Calculations on Pb4SnSTe4 (space group Cm) with PET-OMAD-S (machine-learned potential) (remark: without LO-TO splitting) yield an ω_max(Γ) of 183 cm-1.